A neutral N vacancy (site 2 of 3) in GaAl2N3 (Cmc21) (48-atom cell) was studied in r2SCAN meta-GGA, where its total magnetic moment per cell equals 1 Bohr magnetons and its highest spin moment of any atom equals 0.069 Bohr magnetons. $\mathrm{Sb_{Cd}}$ in ZnCdMg$_2$Te$_4$ (P3m1) (1 out of 4) was studied in rev-vdW-DF2 (remark: doubtful: the moment doesn't fit the electron count, so bands are partly filled on this k-mesh), where its total magnetic moment per cell equals 0.755 Bohr magnetons and its highest spin moment of any atom equals 0.177 Bohr magnetons. Within revPBE, $\mathrm{N_{O}}$ (site 1 of 3) in CrO$_3$ (Ama2) (16.7% N-doped) is found to have a total magnetic moment per cell of 1 Bohr magnetons and a highest spin moment of any atom of 0.281 Bohr magnetons. Within r2SCAN meta-GGA, Li substituting for Mg in Mg2CoO4 (Fd-3m) (1 in 8) (remark: doubtful) is found to have a total magnetic moment per cell of 0.000 Bohr magnetons and a highest spin moment of any atom of 3.130 Bohr magnetons. Within DFT (PBEsol), Sc substituting for Mo (site 2 of 4) in Mo4S3Se5 (P3m1) (1 in 12) (remark: doubtful) is found to have a total magnetic moment per cell of 0.169 Bohr magnetons and a highest spin moment of any atom of 0.066 Bohr magnetons. Within DFT (PBEsol), $\mathrm{Au_{Hg}}$ in In$_4$HgMgS$_8$ (F-43m) (1 out of 4) is found to have a total magnetic moment per cell of 0.993 Bohr magnetons and a highest spin moment of any atom of 0.160 Bohr magnetons. Within DFT-LDA, neutral $\mathrm{V_{Al}}$ in AlGaAsSb (R3m) (28-atom supercell, +0.8% in-plane biaxial strain, (0001)-oriented in the ordered crystal's frame) (remark: doubtful) is found to have a total magnetic moment per cell of 0.002 Bohr magnetons and a highest spin moment of any atom of 0.001 Bohr magnetons. Al substituting for Si in β-cristobalite SiO2 (I-42d) (under +1% of biaxial strain in the (001) plane, 1 in 8) was studied in PBEsol+D3, where its total magnetic moment per cell equals 1 Bohr magnetons and its highest spin moment of any atom equals 0.170 Bohr magnetons. Neutral $\mathrm{V_{O}}$ (next to 1 Ti) in TiZrBa$_2$O$_6$ (P4mm) (30-atom host supercell) was studied in DFT (PBEsol) (remark: doubtful: the moment doesn't fit the electron count, so bands are partly filled on this k-mesh), where its total magnetic moment per cell equals 1.777 Bohr magnetons and its highest spin moment of any atom equals 0.311 Bohr magnetons. Neutral $\mathrm{F_{i}}$ in CrF$_3$ (R-3c) (32-atom host supercell) was studied in SCAN, where its total magnetic moment per cell equals 23 Bohr magnetons and its highest spin moment of any atom equals 2.840 Bohr magnetons. Neutral $\mathrm{V_{Al}}$ in Al$_2$YLaO$_6$ (R32) (40-atom host supercell) was studied in DFT (PBE), where its total magnetic moment per cell equals 2.997 Bohr magnetons and its highest spin moment of any atom equals 0.460 Bohr magnetons. Within DFT (PBE), neutral $\mathrm{V_{Si}}$ (next to 2 Ge and 2 Si) in GeSi$_3$ (P2/m) (32-atom host supercell) (remark: doubtful: the moment doesn't fit the electron count, so bands are partly filled on this k-mesh) is found to have a total magnetic moment per cell of 0.518 Bohr magnetons and a highest spin moment of any atom of 0.091 Bohr magnetons. Within HSE03, neutral $\mathrm{V_{Bi}}$ (next to 6 Se) in laitakarite (Bi$_4$Se$_3$) (28-atom host supercell) (remark: doubtful) is found to have a total magnetic moment per cell of 0.231 Bohr magnetons and a highest spin moment of any atom of 0.019 Bohr magnetons. $\mathrm{Cd_{In}}$ in a sheet of GaInSe$_2$ (1 out of 9) was studied in r2SCAN+rVV10 (remark: doubtful), where its total magnetic moment per cell equals 1 Bohr magnetons. Within DFT (PBEsol), a neutral Na vacancy (site 2 of 6) in Na6SnWO8 (P2) (32-atom cell) is found to have a total magnetic moment per cell of 1 Bohr magnetons and a highest spin moment of any atom of 0.243 Bohr magnetons. Within DFT-LDA, $\mathrm{Ge_{N}}$ in nitratine (NaNO$_3$) (12.5% Ge-doped) is found to have a total magnetic moment per cell of 0.948 Bohr magnetons and a highest spin moment of any atom of 0.164 Bohr magnetons. Within DFT (PBEsol), neutral $\mathrm{V_{Ba}}$ in BaLi$_4$P$_2$ (I4$_1$/amd) (28-atom host supercell) is found to have a total magnetic moment per cell of 2 Bohr magnetons and a highest spin moment of any atom of 0.118 Bohr magnetons. Within DFT-LDA, B substituting for Si (4-fold site) in Ge3Si3N8 (Imm2) (1 in 6) (remark: doubtful) is found to have a total magnetic moment per cell of 0.000 Bohr magnetons and a highest spin moment of any atom of 0.000 Bohr magnetons. Within DFT (PBEsol), N substituting for O (site 1 of 4) in HfTiO4 (Pmn21) (1 in 16) is found to have a total magnetic moment per cell of 1 Bohr magnetons and a highest spin moment of any atom of 0.449 Bohr magnetons. Within r2SCAN0, $\mathrm{Te_{As}}$ (site 4 of 4) in Al$_3$In$_2$As$_4$Sb (Cm) (1 out of 12) (remark: doubtful) is found to have a total magnetic moment per cell of 0.000 Bohr magnetons and a highest spin moment of any atom of 0.000 Bohr magnetons. Within DFT-LDA, $\mathrm{C_{N}}$ (site 2 of 6) in Al$_2$InYSc$_2$N$_6$ (P1) (5.56% C-doped) is found to have a total magnetic moment per cell of 1 Bohr magnetons and a highest spin moment of any atom of 0.564 Bohr magnetons. $\mathrm{Cl_{O}}$ (site 5 of 5) in Y$_2$GeSiO$_7$ (Cm) (1 out of 21) was studied in revPBE, where its total magnetic moment per cell equals 1 Bohr magnetons and its highest spin moment of any atom equals 0.253 Bohr magnetons. Within PBE+D3(BJ), neutral $\mathrm{V_{Ga}}$ (site 3 of 4) in Ga$_4$Se$_3$S (P3m1) (biaxial ε$_∥$ = -2.4% on (0001), 32 atoms/cell) (remark: doubtful: the moment doesn't fit the electron count, so bands are partly filled on this k-mesh) is found to have a total magnetic moment per cell of 0.556 Bohr magnetons and a highest spin moment of any atom of 0.087 Bohr magnetons. Within PBE+D3(BJ), neutral $\mathrm{Cu_{i}}$ in SnPb$_2$I$_6$ (P-3m1) (36-atom host supercell) (remark: doubtful: the moment doesn't fit the electron count, so bands are partly filled on this k-mesh) is found to have a total magnetic moment per cell of 0.584 Bohr magnetons and a highest spin moment of any atom of 0.108 Bohr magnetons. $\mathrm{Mn_{Ni}}$ in L12 Pt$_3$Ni (1 out of 8) was studied in r2SCAN meta-GGA (remark: doubtful), where its total magnetic moment per cell equals 15.03 Bohr magnetons. Within DFT-LDA, $\mathrm{Te_{Sb}}$ in CoTiSb (R3m) (-2% biaxial strain in the (111) plane (indexed on the ordered cell), 1 in 8) (remark: doubtful) is found to have a total magnetic moment per cell of 0.369 Bohr magnetons and a highest spin moment of any atom of 0.042 Bohr magnetons. Neutral $\mathrm{V_{Rb}}$ in antifluorite Rb$_2$S (24-atom host supercell) was studied in BLYP, where its total magnetic moment per cell equals 1 Bohr magnetons and its highest spin moment of any atom equals 0.137 Bohr magnetons. A neutral Al vacancy (site 1 of 4) in InGaAl4N6 (Cm) (24-atom cell) was studied in DFT (PBEsol), where its total magnetic moment per cell equals 3 Bohr magnetons and its highest spin moment of any atom equals 0.479 Bohr magnetons. A neutral P interstitial in Al3GaP4 (P-43m) (32-atom cell) was studied in DFT (PBEsol), where its total magnetic moment per cell equals 0.917 Bohr magnetons and its highest spin moment of any atom equals 0.107 Bohr magnetons. Within revPBE, Sb substituting for Si (site 2 of 4) in Si6CGe5 (Pmm2) (1 in 12) (remark: doubtful) is found to have a total magnetic moment per cell of 0.421 Bohr magnetons and a highest spin moment of any atom of 0.078 Bohr magnetons. Neutral $\mathrm{Zn_{N}}$ (site 5 of 6) in Al$_6$ZnSiN$_8$ (Pm) (32-atom host supercell) was studied in r2SCAN meta-GGA, where its total magnetic moment per cell equals 1 Bohr magnetons and its highest spin moment of any atom equals 0.070 Bohr magnetons. $\mathrm{Cd_{Al}}$ in AlInO$_3$ (R32) (12.5% Cd-doped) was studied in PBE+D3(BJ), where its total magnetic moment per cell equals 1 Bohr magnetons and its highest spin moment of any atom equals 0.109 Bohr magnetons.